compound  space group  case  theory  computed band-gap energy [eV]
BaIrAs2  Cmcm  (100) surface, 11.5 Å film  HSE12  0.00